First-principles data

According to r²SCAN, OSbYZn (P4/nmm, No. 129) has an electronic permittivity of 10.6, an ionic permittivity of 16.1, a refractive index of 3.25, a birefringence of 0.503, a reflectance below the gap of 0.281 and an electronic polarisability of 14.2 Å³ per formula unit.
At the HSE level, As2CuO7Sr (P2_1/c, No. 14) shows an electronic permittivity of 3.08, a refractive index of 1.76, a birefringence of 0.064, a reflectance below the gap of 0.075 and an electronic polarisability of 14.6 Å³ per formula unit.